First-principles data

crystal  symmetry  case  theory  remark  result
KNaZnSe2  -  (001) film, about 8 Å thick (on the ordered crystal's own axes)  HSE06  -  calculated lowest direct band-gap energy E$_{dir}$ 2.880 eV
hexagonal Mg14YMn  P-6m2, hexagonal  -  WC  -  average DOS within approximately ±0.4 eV of the Fermi level 0.554 states/eV per atom; spin polarization P close to the Fermi level -17.14 %; maximum site-projected spin moment 4.095 μ_B
(001) orthorhombic TiNb$_{5}$Mo$_{6}$ surface  Immm  20.3 Å film  PET-MAD-S 1.6 (machine-learned potential)  -  surface energy σ 2.58 J/m²
tetragonal Ca$_{4}$Au$_{5}$In  P4/mmm  -  r2SCAN+SOC  -  average DOS within approximately ±0.2 eV of the Fermi level 0.474 states/eV per atom
tetragonal Co$_{3}$IrPt$_{4}$Si$_{4}$  I-42m  -  SevenNet-l3i5 (machine-learned potential)  -  mean atomic volume 13.4 Å³ per atom
Mg5AgZn2  I4/mcm  -  HSE06  -  average DOS within approximately ±0.4 eV of the Fermi level 0.263 states/eV per atom
orthorhombic Co$_{4}$V$_{2}$SiGe$_{3}$  Amm2  -  PBEsol  doubtful  E$_{form}$ -0.13 eV atom⁻¹
monoclinic Pb$_{6}$S$_{4}$SeTe  Cm  -  r2SCAN+rVV10  -  length of lattice vector a 14.80 Å; lattice parameter b 4.215 Å; unit-cell parameter c 12.80 Å
(100) tetragonal Cs$_{2}$SCl$_{4}$Br$_{2}$ surface  I4/mmm  11.1 Å film  HSE03  -  calculated lowest direct band-gap energy E$_{dir}$ 2.819 eV
(100) tetragonal MgTi$_{2}$Ga$_{2}$ surface  P4/mbm  6.9 Å film  r2SCAN  -  vacuum work function 3.77 eV
(110) tetragonal ordered Sr$_{0.75}$Ca$_{0.25}$S surface  P4/mmm  5.9 Å film  AM05  -  electron affinity 1.41 eV
monoclinic LiFeAl$_{2}$O$_{6}$  C2/m  Ru$_{Fe}$ center, 1 in 5  r2SCAN+rVV10  not the ground state  substitution energy E$_{sub}$ 1.04 eV
(110) monoclinic V$_{2}$Pd$_{5}$ surface  C2/c  8.7 Å film  HISS  -  calculated energy gap 0.00 eV
tetragonal Ti$_{4}$ZnGe$_{7}$  I-4m2  -  SCAN  -  average DOS within approximately ±0.4 eV of the Fermi level 0.374 states/eV per atom
(100) tetragonal Ru$_{4}$Rh$_{5}$ surface  I4/mmm  8.0 Å film  r2SCAN  -  calculated energy gap 0.00 eV
Ca5Mg  P4/mmm  -  PBEsol  -  mean atomic volume 37.4 Å³ per atom
tetragonal YPt$_{2}$Cu$_{2}$  I4/mmm  -  HSE12s  -  calculated energy gap 0.00 eV
(001) orthorhombic Ni$_{6}$Cu$_{5}$Al surface  Immm  10.7 Å film  HSE06  doubtful: it includes the strain energy of another functional's geometry  surface energy σ 1.82 J/m²
tetragonal Ge$_{2}$Si$_{5}$  I-4m2  Ge$_{i}^{0}$ center, 70-atom cell  r2SCAN  -  largest host-atom relaxation distance 2.427 Å
(100) tetragonal NbVB surface  I4/mmm  6.6 Å film  HSE06  -  vacuum work function 3.71 eV
Ir3Zn7  C2/m  (100) surface, 13.3 Å film  HSE06  -  average DOS within approximately ±0.2 eV of the Fermi level 0.236 states/eV per atom
orthorhombic Fe$_{5}$Ni$_{6}$Ge  Immm  -  PBEsol  -  average DOS within approximately ±0.4 eV of the Fermi level 0.802 states/eV per atom; spin polarization P close to the Fermi level -33.90 %; G$_{H}$ 93.77 GPa; VRH Young's modulus 244.7 GPa; maximum site-projected spin moment 2.648 μ_B; Poisson's ratio (Voigt–Reuss–Hill average) 0.305
InNiGe  F-43m  (110) surface, 8.4 Å film  PBEsol  -  surface energy σ 1.08 J/m²
tetragonal ordered Ta$_{0.5}$Nb$_{2.5}$Ir  P-4m2  Hf$_{Nb}$ center (site 2 of 2), 1 in 20  HSE06  -  substitution energy E$_{sub}$ -0.04 eV
tetragonal Zr$_{4}$NiGe  I422  C$_{i}^{0}$ center, 24-atom cell, from the pure elements  LDA  doubtful: it includes the strain energy of another functional's geometry  energy of formation -0.55 eV
NiAu3As8  R-3  Pd substituting for Au, 16.7% Pd  PBEsol  -  average DOS within approximately ±0.4 eV of the Fermi level 0.399 states/eV per atom
H4Hg2N2BrCl  Pmm2  -  rev-vdW-DF2  -  G$_{H}$ 9.64 GPa; VRH Young's modulus 26.36 GPa; highest phonon frequency at q = 0 for the cell used in the calculation 3246 cm-1; H$_{2}$HgNCl–H$_{2}$HgNBr mixing energy (Pmma endmembers as reference) 3.144 meV per atom; Poisson's ratio (Voigt–Reuss–Hill average) 0.367; longitudinal wave velocity of the polycrystalline aggregate 2.837 km s⁻¹
trigonal NbVI$_{6}$  P-31m  Ar$_{i}^{0}$ center, 24-atom cell, from the pure elements  r2SCAN+D3(BJ)-ATM  -  energy of formation 1.60 eV
cubic IrAsTe  P2$_{1}$3  -  MS2  -  calculated energy gap 0.77 eV
(010) monoclinic Sr$_{2}$SnO$_{2}$S$_{2}$ surface  C2/m  3.8 Å film  PBEsol  -  E$_{vac}$ − E$_{VBM}$ 6.45 eV
rhombohedral Cd$_{4}$ZnS$_{4}$Se  R3m  -  r2SCAN+D4  -  conduction-band effective mass 0.15 m_e
(10-10) trigonal Cs$_{2}$PbF$_{6}$ surface  P-3m1  11.1 Å film  HISS+SOC  -  E$_{vac}$ − E$_{VBM}$ 9.53 eV